DFT-LDA run on VHfS4 [#187] finished: density of states within about 0.2 eV of the Fermi energy = 0.449 states/eV per atom, spin polarisation near the Fermi level = -45.34 %, largest single-site spin moment (m_max) = 0.550 μB